Calculated properties

Compound, Case, Theory, Remark, Result
reaction Cu(hfac)(cod)* + H* → Cu(cod)* + Hhfac* on Al/Cu-terminated η2-CuAl(001) (axes b < c < a), "Hhfac: hexafluoroacetylacetone (enol), cod: 1,5-cyclooctadiene, hfac: hexafluoroacetylacetonate", harmonic transition-state theory on r2SCAN+rVV10//rev-vdW-DF2, "the same calculation in rev-vdW-DF2 missed its lab check on barriers; a lower path, on which other bonds change too, may exist; the path's real top is probably higher; probably too high; only an estimate, as no saddle converged", "log10 of the backward rate constant in s⁻¹ (300 °C, per site at unit coverages) -1.4"
elementary step AlH(CH3)2Cl* + * → AlH(CH3)Cl* + CH3* on Al-terminated NiAl(100), -, harmonic transition-state theory on optB88-vdW//rev-vdW-DF2, "the same calculation in rev-vdW-DF2 missed its lab check on barriers; the path may not begin at the reactant's pose; no saddle, as the path falls straight to the products", "log10 of the backward rate constant in s⁻¹ (300 °C, per site at unit coverages) 7.0"
Si2H6* decomposition to 2 SiH3* over silicon-terminated HfSi(210) (axis convention b < c < a), -, harmonic transition-state theory on RPBE//rev-vdW-DF2, -, "log10 of the backward rate constant in s⁻¹ (300 °C, per site at unit coverages) 8.0; log10 of the reaction probability per collision from the gas (300 °C) -1.5"
splitting of Ru(PF3)5* into Ru(PF3)4* and PF3* on the (0001) face of ruthenium with preadsorbed iodine at 2.5 × 10¹⁴ cm⁻², lateral cell area: 1.59 nm², harmonic transition-state theory on RPBE//rev-vdW-DF2, an adsorbed state may be short-lived; the layer rearranges into a lower form than its reference; the layer has a lower arrangement that the search missed; the search may have missed a lower arrangement of the layer; the saddle is mainly another motion than the bond's breaking; further bonds break past the saddle, "log10 of the backward rate constant in s⁻¹ (300 °C, per site at unit coverages) -12.1"
"AlH(CH3)2* + CuCl* → AlH(CH3)2Cl* + Cu* reaction on the θ phase of CuAl2, (101) surface, Al/Cu-terminated", -, harmonic transition-state theory on rev-vdW-DF2, this method missed its lab check on barriers; a bond is so stretched that an adsorbate may be little more than its pieces; further bonds break past the saddle, "log10 of the backward rate constant in s⁻¹ (300 °C, per site at unit coverages) 9.2"
splitting of surface-bound N2O into surface-bound NO and N on the iridium (111) surface already carrying 1.9 ethylcyclopentadienyl ligands per square nanometer, lateral cell area: 1.61 nm², harmonic transition-state theory on rev-vdW-DF2, this method missed its lab check on clean surfaces' barriers; the layer rearranges into a lower form than its reference, "log10 of the backward rate constant in s⁻¹ (300 °C, per site at unit coverages) -0.8"
"Al(CH3)3* → Al(CH3)2* + CH3* over CoAl(110) terminated by Al and Co, PF3 precoverage 3.3 nm⁻²", lateral cell area: 0.91 nm², harmonic transition-state theory on rev-vdW-DF2, "this method missed its lab check on clean surfaces' barriers; an adsorbed state may be short-lived; no saddle, as the path falls straight to the products; DFT didn't follow the whole path", "log10 of the backward rate constant in s⁻¹ (300 °C, per site at unit coverages) -0.3"
reaction Ni(iPr-dad)2* → Ni(iPr-dad)* + iPr-dad* on Al-terminated Ni2Al3(10-11), "iPr-dad: 1,4-diisopropyl-1,4-diazabutadiene", harmonic transition-state theory on optB88-vdW//rev-vdW-DF2, "the same calculation in rev-vdW-DF2 missed its lab check on barriers; the surface itself rearranges; the path may rise further; only an estimate, as no saddle converged", "log10 of the backward rate constant in s⁻¹ (300 °C, per site at unit coverages) -32.4"
the reaction HCOOH* → HCOO* + H* on Mo(321) precovered with 7.2 Cl per nm², 1.11 nm² cell, harmonic transition-state theory on optB88-vdW//rev-vdW-DF2, the same calculation in rev-vdW-DF2 missed its lab check on clean surfaces' barriers, "log10 of the backward rate constant in s⁻¹ (300 °C, per site at unit coverages) 4.3"
CH2CHCH* → CH2CCH* + H* on Al/Rh-terminated RhAl(110) with 5.9 preadsorbed Al(CH3) per nm², lateral cell area: 1.01 nm², harmonic transition-state theory on optB88-vdW//rev-vdW-DF2, "the same calculation in rev-vdW-DF2 missed its lab check on clean surfaces' barriers; an adsorbed state may be short-lived; the barrier may be far too high, as the path may not begin at the reactant's lowest pose; the layer rearranges into a higher form than its reference, and a lower one may exist; only an estimate, as no saddle converged", "log10 of the backward rate constant in s⁻¹ (300 °C, per site at unit coverages) 6.9"
surface reaction Si2H6(a) → 2 SiH3(a) on Si-terminated NiSi2 (111) precovered with 15.6 Ni per square nanometre, lateral cell area: 1.15 nm², harmonic transition-state theory on RPBE//rev-vdW-DF2, the surface itself rearranges, "log10 of the backward rate constant in s⁻¹ (300 °C, per site at unit coverages) 1.8; log10 of the reaction probability per collision from the gas (300 °C) 0.0"
"decomposition of Pt(PF3)* to Pt* + PF3* on Si-terminated PtSi(011), axes b < a < c, pre-dosed with 10.1 Si per nm²", lateral cell area: 1.58 nm², harmonic transition-state theory on rev-vdW-DF2, this method missed its lab check on clean surfaces' barriers; the surface itself rearranges; the saddle has no imaginary mode on a rigid slab, "log10 of the backward rate constant in s⁻¹ (300 °C, per site at unit coverages) 6.8"